DFT results

TiAg2Na2Se4 (No. 21) was studied in MACE-MPA-0 (machine-learned potential), where its lowest optical phonon frequency at Γ (imaginary shown as negative) equals -44.75 cm-1.

BaNaOH (No. 129) was studied in SevenNet-l3i5 (machine-learned potential), where its lowest optical phonon frequency at Γ (imaginary shown as negative) equals -217.8 cm-1.

ordered CaAs0.25P2.75 (No. 1) (+2% isotropic strain within the (100) plane) was studied in r²SCAN, where its lowest optical phonon frequency at Γ (imaginary shown as negative) equals 53.48 cm-1, its average electronic part of the relative permittivity equals 9.092 and its long-wavelength refractive index n_∞ averaged over polarisation directions equals 3.015.

Within HSE03, Os2Mn2YLaP4 (No. 21) is found to have a lowest optical phonon frequency at Γ (imaginary shown as negative) of 91.36 cm-1.